At the rVV10 level, SrCa3Cl8 in Pm-3m shows a compression modulus of 43 GPa.